Within r2SCAN+rVV10, ordered TlI1.5Br0.5 [Cmcm, #63] is found to have an average volume per atom of 41.3 Å^3/atom.